* gaseous AlH3(thf), thf: tetrahydrofuran: PBE0-D3(BJ) minimum Al-H distance from the central atom to a ligand 1.598 Å, d_max(Al-H), center to ligand 1.608 Å